Within HSE06, the point defect $\mathrm{Te_{Ge}}^{0}$ (site 2 of 4) in Sn$_{4}$Ge$_{4}$SeTe$_{7}$ [P1] (pure-element reservoirs, 32-atom supercell) (remark: doubtful: it includes the strain energy of another functional's geometry) is found to have an E$_{f}$ of 0.90 eV.
The point defect $\mathrm{Cd_{i}}^{0}$ in Cd$_{4}$S$_{3}$Se [Pm] (pure-element reservoirs, 32-atom supercell) was studied in LDA, where its E$_{f}$ equals 1.96 eV.
Within PBEsol, the point defect $\mathrm{V_{Ru}}^{0}$ (next to 3 Mo, 3 Ni and 6 Ru) in MoRu$_{3}$Ni$_{4}$ [Cm] (pure-element reservoirs, 24-atom supercell) is found to have an E$_{f}$ of 1.80 eV.
Within PBEsol, a neutral Al vacancy (4-fold site) in SrAl3Si [I4mm] (45-atom cell, from the pure elements) is found to have an E$_{f}$ of 0.58 eV.
Within PET-OMat-S (machine-learned potential), the point defect $\mathrm{Ga_{Mn}}^{0}$ in MnCo$_{4}$Ga$_{3}$ [Pmmm] (pure-element reservoirs, 32-atom supercell) is found to have an E$_{f}$ of -0.41 eV.
The point defect $\mathrm{C_{i}}^{0}$ in Ru$_{6}$Pt [C2/m] (Ru-rich case, periodic cell with 35 atoms) was studied in PET-MAD-S 1.6 (machine-learned potential), where its E$_{f}$ equals 0.54 eV.
A neutral Ba-on-Sr antisite in Ba3Sr2Al5Sn [P-6m2] (33-atom cell, from the pure elements) was studied in PBEsol, where its E$_{f}$ equals -0.09 eV.
The point defect $\mathrm{Fe_{Ge}}^{0}$ in Fe$_{3}$Ge [Pm-3n] (Ge-rich case, periodic cell with 32 atoms) was studied in SevenNet-l3i5 (machine-learned potential), where its E$_{f}$ equals 0.94 eV.